Computed values

According to DFT (r2SCAN), the (100) surface of MgH2OCl2 [Pnma] (8.8 Å film) has a surface formation energy of 0.27 J m⁻². According to DFT (PBEsol), the (010) facet of AgZnGaSe3 [Cm] (6.0 Å slab) has an ionisation energy of 5.58 eV. At the DFT (PBEsol) level, an Al substitutional on In (Al_In) in Ba4ZnIn2 [I4/mmm] (substitution level 1/8) shows a substitution energy of 0.76 eV. According to DFT (r2SCAN), the (110) facet of Tl2RuCl2Br4 [C2/m] (11.3 Å slab) has an ionisation energy of 6.11 eV. At the BEEF-vdW level, a two-dimensional (2D) nanosheet of Mo2VSe5Te [Cm] (layer count 1) shows a total magnetic moment per atom of 0.11 Bohr magnetons per atom. According to SevenNet-0+D3(BJ) (machine-learned potential), the (001) facet of cadmium telluride [Pnma] (7.7 Å slab) (remark: doubtful: the cells may differ in a second way, such as a distortion that only some of them made, so their differences needn't come from the stated change) has a surface formation energy of 0.30 J m⁻². According to hybrid DFT (HSE06), an In substitutional on Zn (In_Zn) (site 2 of 4) in Mg2Zn4S5Se [Cm] (substitution level 1/12) has a computed largest eigenvalue gap in the neighborhood of the Fermi level of 2.145 eV and a largest single-site spin moment (m_max) of 0.242 Bohr magnetons. According to SevenNet-l3i5 (machine-learned potential), K3Ba6BiSb2O3 [C2/m] has a compression modulus of 36 GPa. At the MS-PBEl level, a neutral H interstitial in Ti5Ge3 [Fmmm] (32-atom cell, Ti-rich) (remark: doubtful: it includes the strain energy of another functional's geometry) shows an energy of formation of -0.92 eV. At the DFT (PBEsol) level, HfPd2Cu [Pmmn] shows a mean density of states in a window of roughly ±0.4 eV centred on E_F of 0.408 states/eV per atom. According to hybrid DFT (HSE06), Sr3Ga2O6 [I4/mmm] has a computed direct band gap of 3.566 eV. According to DFT (r2SCAN), a neutral Cd-site vacancy (V_Cd) in Zr5CdPb3 [P63/mcm] (36-atom supercell, referenced to the pure elements) has an energy of formation of 0.69 eV. According to DFT (r2SCAN), the (110) facet of BaSr4Ca8 [C2/m] (15.5 Å slab) has a vacuum work function of 2.67 eV. At the HSE12s level, a (100)-oriented film of SrPt2ZnGe (approximately 9 Å thick, indexed in the ordered unit cell, with Ir on the outermost Pt sites) shows a computed band-gap energy of 0.00 eV. According to v2-sregTM, Y2AuSi2 [P4/mbm] has a mean density of states in a window of roughly ±0.2 eV centred on E_F of 0.542 states/eV per atom. At the DFT (PBEsol) level, a neutral Se vacancy (next to 1 Cd and 3 Hg) in Cd3Hg2Se2Te3 [Cm] (30-atom cell, from the pure elements) shows an energy of formation of 1.61 eV.